Within DFT (r2SCAN), H₈NC₃Cl in P2₁/c, monoclinic is found to have a shortest H nearest-neighbour distance of 1.039 Å and a maximum distance from H to its first-shell neighbors of 1.096 Å.

C7H8Se in P21 was studied in r2SCAN+D3(BJ), where its shortest H nearest-neighbour distance equals 1.082 Å and its maximum distance from H to its first-shell neighbors equals 1.473 Å.

C6H3Cl3 in C2/c was studied in HSE06+D3, where its shortest H nearest-neighbour distance equals 1.082 Å and its maximum distance from H to its first-shell neighbors equals 1.082 Å.

Within HSE06+D3, C₆H₄BBrO₂ in C2/c, monoclinic is found to have a shortest H nearest-neighbour distance of 1.081 Å and a maximum distance from H to its first-shell neighbors of 1.082 Å.

C₄H₂N₄S₄ in C2/c, monoclinic was studied in HSE06+D3, where its shortest H nearest-neighbour distance equals 1.083 Å and its maximum distance from H to its first-shell neighbors equals 1.083 Å.

Ge2H4O2SSe in Pc was studied in HSE06+D3, where its shortest H nearest-neighbour distance equals 1.510 Å and its maximum distance from H to its first-shell neighbors equals 1.520 Å.

sodium hydrogen selenide in P2₁/m, monoclinic was studied in hybrid DFT (HSE06), where its shortest H nearest-neighbour distance equals 1.471 Å and its maximum distance from H to its first-shell neighbors equals 1.471 Å.

C6H2F4O2 in P21/c was studied in HSE06+D3, where its shortest H nearest-neighbour distance equals 0.985 Å and its maximum distance from H to its first-shell neighbors equals 0.985 Å.